First-principles data

Q: What does r2SCAN give for fluorite-type NiSi₂?
A: The calculated bandgap is 0.00 eV.

Task: estimate the TPSS result for cubic Au₃SO₄F [P4̄3m, No. 215].
Answer: calculated bandgap 0.00 eV

Q: What does optB88-vdW give for rhombohedral Sb₈Se₉ [R3̄m, No. 166] (ε_biax = +2% in the (0001) plane)?
A: The calculated bandgap is 0.00 eV.

Task: estimate the HSEsol result for Fe6BSi2 [P-62m].
Answer: calculated bandgap 0.00 eV

Task: estimate the HSE06 result for trigonal Nb₂Ti₃V₄ [P3̄m1, No. 164] (ε_biax = +1% in the (0001) plane).
Answer: calculated bandgap 0.00 eV

Q: What does optPBE-vdW give for orthorhombic RuNiCu₅Al [Pmm2, No. 25] (pressure: 4 GPa)?
A: The calculated bandgap is 0.00 eV.

Q: What does PBEsol give for B2 IrAl (+1.5% equibiaxial strain in (111), other strain components zero)?
A: The calculated bandgap is 0.00 eV.

Task: estimate the HSE06 result for trigonal VPt₂SSe₅ [P3m1, No. 156] (with the lattice vectors of TaPt₂SSe₅).
Answer: calculated bandgap 0.00 eV

Task: estimate the HSE06 result for tetragonal FeCo₂PtN [P4/mmm, No. 123] (ε_biax = +1% in the (001) plane).
Answer: calculated bandgap 0.00 eV

Task: estimate the HSE06 result for triclinic ordered Mg₀.₂Cd₀.₄Zn₀.₄O [P1, No. 1] (ordered variant in P1).
Answer: calculated bandgap 1.95 eV

Task: estimate the PBEsol result for monoclinic Sc₃Au₂Al₂Zn₂ [Cm, No. 8].
Answer: calculated bandgap 0.00 eV

Q: What does WC give for Sr3Mg2Li2As4 [P-3m1]?
A: The calculated bandgap is 1.19 eV.